## CoPtNi6 (space group #187), neutral platinum-on-nickel antisite defect (Pt_Ni) (site 2 of 2), 24-atom supercell
r2SCAN results
mean outward shift of the defect site's first shell of neighbours: 0.046 Å
largest shift of a host atom: 0.073 Å